4H-SiC, complex formed by Si-site Ga and Si-site vanadium, 4H polytype, charge -1, spin 1/2, on the hexagonal site of Si and the quasi-cubic site of Si, about Cs symmetry, nucleus: C with 3 Si at 1.87 Å and 1 V at 1.97 Å, 1.97 Å from the atom with the most spin, mean of 2 alike | DD-PBE0 on HSE06 geometries | isotropic ¹³C hyperfine coupling constant: -15.9 MHz | dipolar part of the ¹³C hyperfine interaction, (A∥ − A_iso)/2: 0.84 MHz | Voronoi spin population of the atom: -0.008 electrons
bixbyite In2O3 (Ia-3), Mg on In's site next to a vacancy of In, in its lowest form at each charge | DD-r2SCAN (remark: the supercell may bias an open shell's anisotropy; not checked against measurements) | minimum dE_f/dε over defect orientations for biaxial tensile strain in the (001) plane, charge state 0: -35 meV/% | upper bound over defect orientations of the formation energy change per unit tensile biaxial strain in the (001) plane, defect charge 0: 41 meV/% | rate of change of the formation energy with uniaxial-stress tensile strain along [110], q = 0, lowest value over orientations: -52 meV/% | rate of change of the formation energy with uniaxial-stress tensile strain along [110], q = 0, highest value over orientations: 27 meV/%
O interstitial (O_i) near the interface, o-Hf0.5Zr0.5O2(100) on a-SiO2, 0.1 Å into the orthorhombic Hf0.5Zr0.5O2 from interface 1, bonded to 2 Hf + 1 Zr at charge +1, bonded to 1 Hf + 1 Si + 1 Zr at charge -2, Fermi level at the VBM of orthorhombic Hf0.5Zr0.5O2, against O2 molecules | DFT-HSE06 (remark: one site in one model; the defect moves or rebonds away from this site; not checked against measurements) | E_f (q = +1): -0.76 eV | E_f (q = 0): 1.01 eV | E_f (q = -1): 3.72 eV | E_f (q = -2): 5.25 eV
a-In–Ga–Zn–O with cation ratio In:Ga:Zn = 5:1:3, In atom (with a share of the trapped electrons; neighbours O at 2.13, 2.18 and 2.29 Å; nearest metal Zn at 2.63 Å; 2.85 Å from the defect) at interstitial H (charge -1; as a hydroxyl; nearest metals Ga at 2.3 Å, Zn at 2.4 Å, In at 2.7 Å, Zn at 2.8 Å and In at 2.9 Å) | DFT-r2SCAN (remark: such values missed their lab check, which had only other elements; a learned potential made the glass; it may ionize in a larger cell; metals trap two of the electrons, and in HSE06 such forms are almost never as stable as charge +1; includes a lasting rearrangement of the glass) | nuclear quadrupole interaction constant C_Q(¹¹⁵In): 182 MHz | quadrupolar asymmetry parameter ηQ: 0.69
NbSi2 (P6_222, No. 180), ruthenium impurity atoms dissolved, chemical potentials bounded by the elemental phases or spontaneous vacancy formation, competing compounds not considered | RPBE on r2SCAN geometries (remark: the same calculation in r2SCAN missed its lab check; this route is in doubt) | equilibrium activation energy Q for diffusion via Nb vacancies in the Nb-rich limit, measured from its lowest-energy site: 8.12 eV | equilibrium activation energy for diffusion by the Nb vacancy mechanism, relative to its most stable site (Si-rich limit): 6.54 eV
Si dangling bond with mixed Ge/O/Si backbonding near the interface of a HfO2/SiO2 stack on Si0.5Ge0.5(001) pseudomorphic to Si, 0.4 Å into the Si0.5Ge0.5 from interface 4, the lower (001) face of Si0.5Ge0.5 against SiO2, total charge +1, reaction: Si-H → bare Si + H in a nearby bond | DFT-r2SCAN (remark: one path at one site in one model; the same calculation in HSE06 missed its lab check) | reverse barrier: 0.87 eV
rock-salt Zn0.67Mg0.33O with 4.17% Sn substitution and 4.17% compensating cation vacancies (both per cation site), fully relaxed Zn28Mg16Sn2O48 supercell, one special quasi-random structure | DFT (LDA) (remark: not checked against measurements) | cell length a: 4.211 angstrom
amorphous In-Ga-O with In:Ga = 1:2, In atom (bonded to 4 O; to 5 O without the defect; 2.73 Å from the defect) at an O vacancy holding two H (charge +2; as one H on metal and a hydroxyl; the missing O was bonded to 2 In and 1 Ga; nearest metals Ga at 1.9 Å, In at 2.7 Å, Ga at 3.0 Å, Ga at 3.2 Å and In at 3.4 Å) | DFT-r2SCAN (remark: such values missed their lab check, which had only other elements; a learned potential made the glass) | nuclear quadrupole interaction constant C_Q(¹¹⁵In): 285 MHz | quadrupolar asymmetry parameter ηQ: 0.88
a-In–Ga–Zn–O with cation ratio In:Ga:Zn = 4:2:3, Zn atom (bonded to 4 O; 2.98 Å from the defect) at an O vacancy holding one H (charge -1; as H on metal; the missing O was bonded to 1 In, 1 Ga and 1 Zn; nearest metals Ga at 1.8 Å, Zn at 2.5 Å, In at 2.6 Å, Zn at 3.0 Å and In at 3.5 Å) | HSE06 on r2SCAN geometries (remark: such values missed their lab check; a learned potential made the glass; it may ionize in a larger cell; metals trap two of the electrons, and in HSE06 such forms are almost never as stable as charge +1) | electric quadrupole interaction constant C_Q(⁶⁷Zn): 54.0 MHz
In at the coincidence interface of Ir(111) with Ti-terminated TiN(111), one solute atom per 1.02 nm², matched at 16:13 surface cells, rotated by 13.9°, TiN strained by 0.8% and 0.8% | DFT-r2SCAN (remark: this method missed its lab check; an idealized interface, with no sites tried inside the TiN; the conductor would break within itself first) | Rice-Wang change in cleavage work per impurity atom (negative when embrittling), impurity left on the TiN side of the cleaved interface: -0.61 eV | change in interfacial work of separation ΔW_sep per area, solute on the TiN side after fracture: -0.10 J/m²
thermal ALD of CuAl2 on Al-terminated θ-CuAl2(001) from Cu(P(CH3)3)(acac), then Al(CH3)3, then H2, doses: 10 Pa for 2 s then 100 Pa for 10 s then 100 Pa for 10 s, with 5 s purges, acac: acetylacetonate | a mean-field microkinetic model on rev-vdW-DF2 (worse than guessing on published processes) (remark: this model missed its lab check; the precursor already loosens a ligand as it lands; the model has no sink for the precursor's carbon, so any that stays limits growth; saturation is unsure, as dense layers rebuild the surface; the cycles deposit an excess of the co-reactant's metal, with solid Al2O3 favoured; the co-reactant alone keeps depositing its own metal) | net growth per cycle (GPC) of Cu at 400 °C: 0.00 atoms/nm²
amorphous In-Ga-Zn oxide (In:Ga:Zn = 3:1:2), Ga atom (bonded to 4 O; 3.96 Å from the defect) at an O vacancy holding one H (charge +1; as H on metal; the missing O was bonded to 1 In and 2 Zn; nearest metals Zn at 1.9 Å, Zn at 2.0 Å, In at 2.1 Å, In at 3.3 Å and Ga at 3.4 Å) | LAK on r2SCAN geometries (remark: such values missed their lab check; a learned potential made the glass) | ⁷¹Ga quadrupole coupling constant (C_Q): 15.4 MHz